Calculations on WO3 (space group Pm-3m) with r²SCAN yield a wavenumber of the lowest-lying optical phonon at the Brillouin zone centre (negative if imaginary) of -324.7 1/cm.